Dy₄GaSbS₉ [Aea2], geometry optimized with r2SCAN by PBE0 (remark: 4f levels left out) => computed least direct gap 3.86 eV [experiment: band gap = 2.58 eV (orthorhombic)]